DFT results

## otherwise clean Si(001)-(2×1) surface, reaction CH(CH3)2* → H* + C3H6(g) (β-hydride elimination; the group's β H atom goes to a surface Si atom that is two bonds from its site) at the two atoms of one dimer (Si-CH(CH3)2 and Si-H), 2.36 nm² supercell
r²SCAN+rVV10 results
remark: a state with two lone dangling bonds may have a lower, spin-polarized form
product-state bond length of the newly formed H–Si bond: 1.49 angstrom

## hydroxylated (101) surface of α-cristobalite SiO₂ with 4.9 single silanol groups nm⁻², etch step (*CH2)(*O)2SiF + H(g) → (*O)2SiHF + *CH2• (H• breaking the Si-C back bond, from the Si side; CH2 in place of one of the site's O neighbours), 1.63 nm² supercell
transition-state theory on RPBE//r²SCAN+rVV10 results
remark: r2SCAN+rVV10 missed its lab check on barriers; semilocal DFT tends to lower or remove radicals' barriers
log10 of the reaction rate per free site (s⁻¹) from the gas at 1 Torr and 25 °C: -12.5
log10 of the reaction rate per free site (s⁻¹) from the gas at 1 Torr and 250 °C: -5.2
log10 of the reaction rate per free site (s⁻¹) from the gas at 1 Torr and 600 °C: -1.3